Simulation summary

LAK on r2SCAN geometries gives an In atom (bonded to 7 O at 2.08 to 2.64 Å) in amorphous In-Ga oxide (In:Ga = 3:1) (defect-free, quenched sample 8) (remark: such values missed their lab check, which had only other elements; a learned potential made the glass) a ¹¹⁵In NQCC (C_Q) of -135 MHz.